First-principles data

Task: estimate the B2GP-PLYP-D3(BJ)//ωB97X-D3(BJ) result for the gas-phase dissociative ionization e⁻ + EtSH → CH2CH2SH + H⁺ + 2 e⁻ (parent molecule: ethanethiol) (remark: not checked against measurements).
Answer: 0 K thermochemical limit for the reaction 17.75 eV

Task: estimate the transition-state theory with Eckart tunneling on CCSD(T)//ωB97X-D3(BJ) result for the vapor-phase conversion of IrCl(CO)3 into IrH2Cl(CO)3 via H2 oxidative addition (remark: the same calculation in ωB97M-V missed its lab check on rates; may be far slower at low pressure; its basis overbinds saddles with such heavy atoms, so the barrier is probably too low).
Answer: log10 of the high-pressure-limit rate constant (cm³ molecule⁻¹ s⁻¹) at 100 °C -19.6, log10 of the high-pressure-limit rate constant (cm³ molecule⁻¹ s⁻¹) at 200 °C -17.9, log10 of the high-pressure-limit rate constant (cm³ molecule⁻¹ s⁻¹) at 300 °C -16.8 and log10 of the high-pressure-limit rate constant (cm³ molecule⁻¹ s⁻¹) at 400 °C -16.1

Task: estimate the scalar-relativistic r²SCAN result for an isolated pair of neutral Ca and Os atoms (lowest electronic state found, relative to the separate atoms) (remark: not checked against measurements; lacks spin-orbit coupling, which matters here).
Answer: interaction potential at an internuclear distance of 1 Å 135.3 eV, interaction potential at an internuclear distance of 1.1 Å 83.15 eV, interaction potential at an internuclear distance of 1.2 Å 50.95 eV, interaction potential at an internuclear distance of 1.3 Å 30.62 eV, interaction potential at an internuclear distance of 1.4 Å 17.78 eV and interaction potential at an internuclear distance of 1.5 Å 9.850 eV

Q: What does rev-vdW-DF2//r²SCAN+rVV10 give for the reaction WF6 → WF5* + F* on TiN(100) (clean surface) (1.16 nm² cell) (remark: r2SCAN+rVV10 missed its lab check on barriers; the path was followed in a higher electronic state)?
A: The barrier height measured from the adsorbed state is 0.58 eV and the ETS relative to the separated reactants is -2.36 eV.

Task: estimate the r²SCAN+rVV10 result for regular Hf-O bond near the a-HfO2/a-In2O3 interface (2.0 Å into the amorphous HfO2 from interface 1, total charge 0, reaction: among the atoms of Hf-O + HF, a step that breaks In-O, In-O, In-O, In-O, In-O, Hf-O, Hf-O, Hf-F, Hf-O, Hf-O and Hf-F and forms In-O, In-O, In-O, In-O, Hf-O, Hf-O, Hf-F, Hf-F, Hf-O and Hf-O) (remark: one path at one site in one model; may include a change elsewhere in the stack; not checked against measurements).
Answer: formation energy of the initial state from the neutral site and gas-phase HF -1.29 eV and energy of the reaction-path end point relative to the neutral site and HF at infinite separation -0.75 eV

Q: What does ωB97M-V/SMD//B3LYP-D4 give for the cleavage of the Si–O bond by aqueous HF2⁻ in the Si(OSiH3)(OH)2-OSiH3 cluster model of SiO2 (3 further explicit waters, etchant at 1 mol/L, associative path) (remark: this method missed its lab check)?
A: The electronic energy change on forming the reactant complex from the isolated reactants is -58.2 kJ mol⁻¹, the E_elec rel. to isolated reactants (TS1, Si-F formation/H transfer) is -27.5 kJ mol⁻¹, the electronic energy of the first intermediate (adduct) relative to the separated reactants is -48.8 kJ mol⁻¹, the electronic energy of the adduct intermediate IM2 with respect to the separated reactants is -39.8 kJ mol⁻¹, the electronic energy of the third transition state (Si–O bond breaking) with respect to the separated reactants is -37.4 kJ mol⁻¹ and the E_elec(PC) rel. to isolated reactants is -61.8 kJ mol⁻¹.

Q: What does transition-state theory on r²SCAN+rVV10 give for the reaction Hf(NMe2)4 → C8H23HfN4* + H* (by C-H scission; Hf(NMe2)4 = tetrakis(dimethylamido)hafnium) at a full inhibitor layer of methanesulfonic acid (bound by MeSO3H → CH3SO3* + ½ H2; 6.1 per nm²), less one molecule per cell, on bare W(110) slab (1.48 nm² cell, gas at 10 Pa) (remark: not checked against measurements; a lower path may exist; a product has no bond to the surface, and might desorb; an unconfirmed saddle; assumes that the H is carried off; its electronic state is in doubt; the inhibitors move aside, over an unknown barrier; with estimated vibrations)?
A: The common logarithm of the net per-site reaction rate in s⁻¹ at 150 °C, competition from other reactions ignored is -15.8, the common logarithm of the net per-site reaction rate in s⁻¹ at 250 °C, competition from other reactions ignored is -14.1 and the common logarithm of the net per-site reaction rate in s⁻¹ at 350 °C, competition from other reactions ignored is -12.9.

Q: What does transition-state theory on optB88-vdW//r²SCAN+rVV10 give for H2O adsorbed on a full inhibitor layer of CF3COOH (bound by CF3COOH + NH2* → C2O2F3* + NH3; 3.4 per nm²) on amorphous Si3N4 with 4.3 NH2 and 4.3 NH per nm² (1.16 nm² cell, gas at 10 Pa) (remark: r2SCAN+rVV10 missed its lab check on layers' densities and losses; one patch of a glass that a learned potential made; the slab has a lower form)?
A: The common logarithm of the fraction of sites occupied by the intact molecule at equilibrium at 250 °C, disregarding reactions is -5.4.

Task: estimate the PBE0-D3(BJ)/SMD//B3LYP-D4 result for aqueous-phase scission of the titanium–oxygen bond in Ti(OH)3-OTi(OH)3 (a molecular model for TiO2) by HF (3 further explicit waters, etchant at 1 mol/L, a path on which the metal first binds the new group) (remark: this method missed its lab check; in ωB97M-V/SMD it lies below a neighboring minimum, so is no barrier from that side; includes the metal's uptake of water; the metal may hold too few waters; forms with a further bridge, which can be much lower, were left out).
Answer: Gibbs free energy of the first transition state (Ti-F bond formation and H transfer) relative to the separated reactants at 25 °C 13.8 kJ mol⁻¹

Q: What does rev-vdW-DF2 give for the (301) surface of CoSi (P213) (outer planes as cut: Si/Si/Si2/Co at depths of 0.0/0.1/0.3/0.6 Å) (remark: not checked against measurements)?
A: The E_surf (at mid-range chemical potentials) is 2.3 J m⁻², the E_surf (Si-poor limit) is 2.5 J m⁻² and the E_surf (Si-rich limit) is 2.1 J m⁻².

Task: estimate the RPBE ΔSCF on r²SCAN+rVV10 geometries result for an F atom (bonded to Si of the surface) of reacted WF6 (split into F5W (on Co and Si) and F (on Si)) on bare CoSi2(111) slab whose topmost trilayer is Si–Co–Si (coverage 0.91 per nm²) (remark: its lab check passed, but had no case like this; other products may be lower).
Answer: F 1s binding energy (referenced to the Fermi level, calibrated to one measured line) 684.47 eV

Q: What does transition-state theory with Eckart tunneling on r²SCAN-D4//ωB97X-D3(BJ) give for the protonolysis reaction MoO2F2(g) + HCl(g) → MoO2ClF(g) + HF(g) (remark: the same calculation in ωB97M-V missed its lab check on rates)?
A: The log10 of the high-pressure-limit rate constant (cm³ molecule⁻¹ s⁻¹) at 100 °C is -17.2, the log10 of the high-pressure-limit rate constant (cm³ molecule⁻¹ s⁻¹) at 200 °C is -16.3, the log10 of the high-pressure-limit rate constant (cm³ molecule⁻¹ s⁻¹) at 300 °C is -15.8 and the log10 of the high-pressure-limit rate constant (cm³ molecule⁻¹ s⁻¹) at 400 °C is -15.3.

Q: What does r²SCAN ΔSCF on r²SCAN+rVV10 geometries give for a surface O atom (bonded to H and Zn, and to Zn of the adsorbate; accepting an H bond from O; 0.6 Å above the adsorbate-free surface's top heavy atom) beside the adsorbed product of the step O-ZnEt* + O3 → O-Zn(CH2CH2-OOOH)* (earlier: ZnEt2 binds at O-H and loses Et as C2H6) on hydroxylated wurtzite ZnO(0001) (5.6 bridging OH/nm²) (coverage 0.92 per nm²) (remark: its lab check passed, but had no case like this; the slab has an unscreened polarization field; the slab's own field lowers the top's lines by roughly 0.2 eV against the substrate's; the product may have lower forms)?
A: The O 1s binding energy (referenced to the vacuum level of the adsorbate-free surface, calibrated to one measured line) is 534.89 eV, the O 1s binding energy shift relative to the substrate peak is 1.61 eV and the O 1s core-level shift excluding final-state screening, relative to the same line of the substrate is 0.53 eV.

Q: What does transition-state theory on ωB97M(2)//PBE0-D3(BJ) give for the gas-phase reaction SnMe3(iPr) → SnHMe3 + propene (remark: not checked against measurements)?
A: The log10 of the first-order rate coefficient at the high-pressure limit, in s⁻¹, at 200 °C is -24.0, the log10 of the first-order rate coefficient at the high-pressure limit, in s⁻¹, at 300 °C is -17.4 and the log10 of the first-order rate coefficient at the high-pressure limit, in s⁻¹, at 400 °C is -12.8.

Task: estimate the optB88-vdW//rev-vdW-DF2 result for Ir(CH2CHCH2)(ad) + H(ad) → Ir(ad) + CH3CHCH2(ad) on Ir(211) (remark: this method puts whole depositions too far uphill).
Answer: surface reaction energy ΔE, each adsorbate in its own cell 0.52 eV

Task: estimate the DD-r²SCAN result for cadmium replacing hafnium in monoclinic hafnium oxide (P21/c) (net spin 0 μB at charge 0 and 1 μB at charge -1) (remark: a lower electronic state was found; one charge is never the lowest (negative U); one vibration describes it poorly; from an extrapolated curve; such values missed their lab check).
Answer: Huang–Rhys factor S for relaxation in charge state -1 from the geometry of charge state 0 150

Task: estimate the PBE0-D3(BJ)//ωB97X-D3(BJ) result for the dipolar dissociation (DD) channel e⁻ + SiH2ClBr → Cl⁻ + [SiH2Br]⁺ + e⁻ (gas phase) (remark: not checked against measurements).
Answer: 0 K thermochemical limit for the reaction 8.92 eV

Task: estimate the r2SCAN result for a Si dangling bond (backed by three Si) near the interface of HfO2/SiO2 on Si(001) (model 2) (0.6 Å into the Si from interface 4, the lower (001) face of Si against SiO2) (remark: one site in one model; the same calculation in HSE06 failed its lab check).
Answer: thermodynamic charge-state transition energy (0/-1) from the top of the silicon valence band 0.57 eV

Q: What does HSE06 on r²SCAN geometries give for a Ga atom (bonded to 5 O; to 4 O without the defect; 2.97 Å from the defect) at an O vacancy holding two H (charge 0; as two H on metals; the missing O was bonded to 2 Ga and 1 Zn; nearest metals Zn at 1.9 Å, Ga at 1.9 Å, Ga at 2.1 Å, Ga at 3.0 Å and Ga at 3.1 Å) in amorphous phase of In-Ga-Zn-O with 1:1:4 cation stoichiometry (remark: such values missed their lab check; a learned potential made the glass; includes a lasting rearrangement of the glass; the sign means little, as η is near 1)?
A: The ⁷¹Ga QCC (C_Q) is -10.3 MHz.

Q: What does r2SCAN give for a Zn atom (bonded to 3 O and 1 H; to 4 O without the defect; 1.72 Å from the defect) at interstitial H (charge -1; as H on metal; nearest metals Zn at 1.7 Å, Zn at 1.7 Å, Zn at 2.8 Å, Ga at 2.8 Å and Zn at 3.1 Å) in amorphous GaZnO_x (Ga/Zn = 1/2) (remark: such values missed their lab check; a learned potential made the glass; usually not the lowest form at this charge; the sign means little, as η is near 1)?
A: The ⁶⁷Zn NMR quadrupolar coupling parameter C_Q is -18.4 MHz and the EFG tensor asymmetry is 0.93.

Q: What does harmonic transition-state theory on optB88-vdW//rev-vdW-DF2 give for MoCl4* + Zn* → MoCl3* + ZnCl* on Mo(110) (remark: the same calculation in rev-vdW-DF2 missed its lab check on barriers; only an estimate, as no saddle converged)?
A: The base-10 logarithm of the per-site forward rate constant in s⁻¹ at 200 °C and unit coverages is 4.7, the base-10 logarithm of the per-site forward rate constant in s⁻¹ at 300 °C and unit coverages is 6.3, the base-10 logarithm of the per-site forward rate constant in s⁻¹ at 400 °C and unit coverages is 7.4 and the log10 kb (s⁻¹ per site, unit coverages) at 300 °C is 13.1.

Task: estimate the r²SCAN (VASP) result for copper (remark: not checked against measurements).
Answer: ρ₀λ figure of merit in the constant-mean-free-path approximation 6.57 ×10⁻¹⁶ Ω m²

Q: What does optB88-vdW//rev-vdW-DF2 give for loss of one H atom from adsorbed CH3CH2C to the surface, forming CH3CHC* and H*, on Si-terminated NiSi2(111) (remark: not checked against measurements)?
A: The surface reaction energy ΔE, each adsorbate in its own cell is -0.06 eV.

Q: What does HSE06 + Boltzmann transport with a constant mean free path give for nickel palladium germanide (NiPdGe) (P4/nmm) (r2SCAN structure) (remark: not checked against measurements)?
A: The three-axis average of the transverse orbital MR at a field-mean free path product of 100 T nm is 1.3 %, the three-axis average of the transverse orbital MR at a field-mean free path product of 1000 T nm is 48 %, the orbital contribution to the longitudinal magnetoresistance at Bλ = 100 T nm, averaged over x, y and z is 0.95 % and the orbital contribution to the longitudinal magnetoresistance at Bλ = 1000 T nm, averaged over x, y and z is 29 %.

Task: estimate the LDA result for perovskite-type BaTiO3 ((001) film at -1% biaxial strain, space group P4mm, pseudocubic axes a ≤ b, single domain at 0 K and fixed strain) (remark: the same calculation in r2SCAN+rVV10 missed its lab check; functionals give different space groups; the cell is polar, so this may be a frozen ferroelectric's response).
Answer: minimum principal static relative permittivity 35.0, intermediate principal static dielectric constant 810 and highest principal value of the static permittivity tensor 910

Task: estimate the r2SCAN result for a Ga atom (neighbours O at 1.83, 1.83, 1.86 and 1.87 Å; nearest metal Zn at 3.12 Å; 4.72 Å from the defect) at an O vacancy (charge +1; the missing O was bonded to 2 Ga and 2 Zn; nearest metals Ga at 1.9 Å, Zn at 1.9 Å, Zn at 2.5 Å, Zn at 3.0 Å and Ga at 3.1 Å) in amorphous GaZnO_x (Ga/Zn = 1/1) (remark: not checked against measurements; a learned potential made the glass; this method's Ga and In couplings were 30 to 70% too small in two measured radicals; the isotropic part lacks core polarization; this form is never the stable one in HSE06).
Answer: ⁶⁹Ga isotropic hyperfine coupling constant 144 MHz, ⁶⁹Ga principal hyperfine coupling (smallest in magnitude) 140 MHz, intermediate-magnitude principal value of the ⁶⁹Ga hyperfine tensor 140 MHz and ⁶⁹Ga hyperfine coupling Azz (largest-magnitude principal value) 154 MHz

Q: What does r2SCAN give for copper at the coincidence interface joining Ru(0001) to bcc Ta(110) (one solute atom per 0.76 nm², matched at 6:5 surface cells, rotated by 19.5°, Ta strained by 0.2% and -1.8%) (remark: not checked against measurements; an idealized interface, with no sites tried inside the Ta; the conductor would break within itself first)?
A: The solute energy on the Ta cleavage surface minus that on a substitutional site in bulk Ru (negative means segregation) is -0.98 eV.

Task: estimate the optB88-vdW//rev-vdW-DF2 result for OC(O)CHC(O)O* on Pt(111) (remark: the same calculation in rev-vdW-DF2 missed its lab check).
Answer: formation energy taking H2O(g), CH4(g) and H2(g) as reference states 5.89 eV

Task: estimate the one-shot HSE06 on r²SCAN+rVV10 orbitals and geometries result for a free-standing (111) film of 5 cation layers cut from monoclinic (P21/c) Hf0.5Zr0.5O2 (Hf and Zr in alternate planes, with 4 H2O taken up on each face per 49 Å² cell) (remark: not checked against measurements; sensitive to the arrangement of H; the k-mesh can miss a band edge).
Answer: IP (surface with the higher vacuum level) 7.15 eV, lower of the two faces' vacuum levels minus the valence band edge energy 7.04 eV, electron affinity referenced to the higher of the slab's two vacuum levels 1.56 eV, EEA on the low-vacuum-level side of the slab 1.45 eV and calculated band gap (counting any surface states) 5.6 eV

Task: estimate the rev-vdW-DF2 result for SiI2 adsorbed on the (10-12) facet of TaSi2 with Si as the terminating layer (remark: this method missed its lab check; some starts fell apart, so it may be short-lived).
Answer: adsorbate binding energy (negative = attractive) -2.27 eV and formation energy taking HI(g), SiH4(g) and H2(g) as reference states -2.36 eV

Task: estimate the r2SCAN result for aluminum replacing zinc in IGZO (P2/m) (Ga and Zn ordered in rows, charge +1, atom: Al with 5 O at 1.79 to 2.24 Å, part of the defect).
Answer: ground-state Bader charge of Al 2.50 e

Task: estimate the r2SCAN result for O at the coincidence interface of Cu(111) with Al-terminated α-Al2O3(0001) (one solute atom per 0.72 nm², matched at 13:4 surface cells, rotated by 13.9°, Al2O3 strained by -4.2% and -4.2%) (remark: not checked against measurements; an idealized interface, with no sites tried inside the Al2O3; the cell's two interfaces act on each other across the thin layer; the fracture surfaces are metastable).
Answer: energy to move a solute from an interstitial site in bulk Cu to the Al2O3 fracture surface (negative if bound) 0.63 eV